- bare monoclinic HfO2(-111), recoil ejection of Hf from the surface, kick along the outward normal to the Hf atom, which has 6 Hf-O bonds to the surface and lies 0.91 Å below the highest atom, 1.31 nm² cell at 0 K: r2SCAN mean length of its Hf-O bonds to the surface (before the kick) 2.13 Å, Bader charge of the kicked Hf (before the kick) 2.60 e, mean Bader charge of the O bonded to it (before the kick) -1.30 e